Simulation summary

Q: What does HSE06 hybrid DFT give for CsRb2Ag3Bi2 [R-3m]?
A: The calculated largest E_g near the Fermi energy is 1.578 eV and the calculated energy separation between the highest filled and lowest empty states is 1.578 eV.